{"formula": "SiH3Cl adsorbed on the α-quartz SiO2 (0001) surface (9.7 geminal silanols nm⁻²)", "case": "molecularly adsorbed at 0.70 per nm²", "xc": "RPBE-D3//r2SCAN+rVV10", "remark": "the same calculation in r2SCAN+rVV10 missed its lab check", "ΔE_ads (negative means binding) [eV]": -0.25}